Calculated properties

## Ga4SiC4 in P63mc, on the lattice of Al4SiC4
SevenNet-l3i5 (machine-learned potential) results
elastic constant C44: 72.96 GPa
Poisson's ratio (Hill average): 0.305
longitudinal speed of sound in a polycrystal: 7.289 km/s
transverse speed of sound in a polycrystal: 3.860 km/s
elastic Debye temperature: 569.9 K

## LaAlTeSe in Pm, -0.75% uniaxial strain along [010]
PBEsol results
volume: 26 Å³ per atom

## BaCa3Au6Cu2 in R3m
MACE-MPA-0 (machine-learned potential) results
remark: without LO-TO splitting
highest zone-center phonon frequency: 174 cm⁻¹

## Au4Pb in I4/m
HISS+SOC results
remark: doubtful: it relaxed to a cell whose proportions differ from the given one's by over 8%
calculated band gap: 0.0 eV